With r2SCAN on HSE06 geometries, we obtain for the nitrogen-boron pair (Nᵢ–B(Al)) in Al1 N1 (charge +1, spin 1, about Cs symmetry, nucleus: Al with 4 N at 1.84 to 1.89 Å, 2.66 Å from the atom with the most spin, mean of 2 alike) (remark: the ground state is unsure) a ²⁷Al quadrupolar coupling constant of 11.7 MHz and an atomic spin population (Voronoi partitioning) of 0.028 electrons.

With DD-PBE0 on HSE06 geometries, we obtain for nickel at an interstitial site (Niᵢ) in corundum (Al₂O₃) (charge +3, spin 1/2, about Ci symmetry, nucleus: Al with 6 O at 1.82 to 2.06 Å, 3.72 Å from the atom with the most spin, mean of 2 alike) a ²⁷Al quadrupolar coupling constant of 3.29 MHz and an atomic spin population (Voronoi partitioning) of 0.002 electrons.